Computed values

Q: What does vdW-DF-C09 give for rock-salt BiSe?
A: The heat of formation is -0.2 eV per atom.
When BiSe (P-3m1) is measured, the formation enthalpy is -44 kJ/mol (298.15 K, solution calorimetry).

Task: estimate the DFT (LDA) result for NiPtTi2Si4 (Pm).
Answer: heat of formation -0.6 eV per atom

Q: What does PBE+U give for Bi2Cr2Mn2O9 (Pbam)?
A: The heat of formation is -1.9 eV per atom.

Task: estimate the DFT (LDA) result for WTiO5 (I4mm).
Answer: heat of formation -2.7 eV per atom